First-principles data

Task: estimate the rev-vdW-DF2 result for a neutral Ba vacancy defect (Vac_Ba) (8-fold site) in Ba2Bi [I4/mmm, No. 139] (30-atom supercell).
Answer: density of states within about 0.4 eV of the Fermi level 0.555 states/eV per atom

Q: What does r²SCAN give for a Sn substitutional on As (Sn_As) (site 2 of 2) in As2Ga6P3Sb [Cm, No. 8] (1 out of 6)?
A: The lattice constant a is 13.36 Å, the lattice constant b is 4.005 Å, the lattice constant c is 11.29 Å, the mean distance from the doped site to its 4 nearest neighbours is 2.556 Å and the change in volume per atom is 1.340 %.

Q: What does mBEEF give for the (001) I3Rb surface [Pnma, No. 62] (14.7 Å thick)?
A: The calculated band gap is 2.47 eV.

Task: estimate the HSE06 result for Bi substituting for Cd in chalcopyrite CdSiAs2 [I-42d] (25% Bi).
Answer: calculated gap between filled and empty levels 0.000 eV